Calculated properties

crystal & system & functional & N(E) within ~0.2 eV of E_F [states/eV per atom] \\
\hline
HgSiCSe & 2D sheet, +3% in-plane biaxial strain & SCAN & 0.316 \\